We ran MS-B86bl on the (001) surface of YScIr (Pnma) (12.8 Å film) (remark: doubtful: it includes the strain energy of another functional's geometry) and found that its surface energy is 1.15 J/m2.

When Ta3Nb2VC6(010) (No. 12) (4.7 Å thick layer) is calculated with PET-OMat-S (machine-learned potential), the surface energy is 3.00 J/m2.

When the (110) surface of HgGeSb2 (I-42d) (9.0 Å film) is calculated with PBEsol, the surface energy is 0.43 J/m2.

When ScRu2Ga2(100) (No. 127) (14.1 Å thick layer) is calculated with r2SCAN+SOC (remark: doubtful: it includes the strain energy of another functional's geometry), the surface energy is 2.13 J/m2.

We ran HSE06 on Rb2Cu2ZrS4(010) (No. 12) (3.8 Å thick layer) and found that its surface energy is 0.20 J/m2.

When MoPt3Pd3(0001) (No. 176) (11.2 Å thick layer) is calculated with r2SCAN, the surface energy is 1.82 J/m2.

We ran WC on LaYAgZn(110) (No. 99) (10.2 Å thick layer) (remark: doubtful: it includes the strain energy of another functional's geometry) and found that its surface energy is 1.19 J/m2.

When the (010) surface of Y2Se2Te (Immm) (8.4 Å film) is calculated with WC (remark: doubtful: it includes the strain energy of another functional's geometry), the surface energy is 0.40 J/m2.